C-type Sc2O3, potassium interstitial / DD-RSH-CAM (remark: this charge state isn't settled) / closest potassium–oxygen distance, charge state -1: 2.33 Å
zirconium oxide ZrO2 (space group Pca21, no. 29), zirconium-site potassium / r²SCAN / closest potassium–oxygen distance, charge state +1: 2.43 Å / displacement of K from the lattice site in charge state +1: 0.50 Å
YAG (Al5Y3O12) (space group Ia-3d, no. 230), aluminum-site potassium, Wyckoff 16a site, 6-fold coordinated by O, mean neighbour distance 1.92 Å / r²SCAN (remark: this charge state isn't settled) / closest potassium–oxygen distance, charge state +2: 2.34 Å / displacement of K from the lattice site in charge state +2: 0.66 Å / closest potassium–oxygen distance, charge state -1: 2.35 Å / displacement of K from the lattice site in charge state -1: 0.19 Å / closest potassium–oxygen distance, charge state -2: 2.36 Å / displacement of K from the lattice site in charge state -2: 0.01 Å